Computed values

formula  space group  system  method  result
Ta2NbWCo8  P3m1  v_Co^0 (site 4 of 4), 36 atoms/cell  DFT-PBEsol  DOS within ~0.4 eV of EF 1.428 states/eV per atom; spin polarization near EF -3.79 %; M_tot per cell 5.871 Bohr magnetons; maximum local spin moment 0.769 Bohr magnetons
AgCr4MnSe8  I-4m2  S substituting for Se (next to 3 Cr and 1 Mn), 1 in 16  DFT (r2SCAN)  DOS within ~0.4 eV of EF 0.269 states/eV per atom; spin polarization near EF 66.00 %; M_tot per cell 32 Bohr magnetons; maximum local spin moment 4.286 Bohr magnetons
Co2Cu5  R-3m  Ga substituting for Co, 25% Ga  DFT-PBEsol  DOS within ~0.4 eV of EF 0.529 states/eV per atom; spin polarization near EF -36.07 %; M_tot per cell 4.393 Bohr magnetons; maximum local spin moment 1.653 Bohr magnetons
MgIrP  Pnma  -  hybrid DFT (HSE06)  DOS within ~0.4 eV of EF 0.232 states/eV per atom
ZrNbV4  F-43m  Ta_V, on 1 of 16 sublattice sites  hybrid DFT (HSE06)  DOS within ~0.4 eV of EF 1.181 states/eV per atom
Cr3Si-type Mo3Pt  -  -  GAM  DOS within ~0.4 eV of EF 1.010 states/eV per atom
Cr3Ni12Zn  P4/mmm  Pd substituting for Ni (site 1 of 5), 4.17% Pd  DFT (r2SCAN)  DOS within ~0.4 eV of EF 1.105 states/eV per atom; spin polarization near EF 25.19 %; M_tot per cell 17.55 Bohr magnetons; maximum local spin moment 2.902 Bohr magnetons
Sr2Cu6As5  I4/mmm  -  r2SCAN+SOC  DOS within ~0.4 eV of EF 0.278 states/eV per atom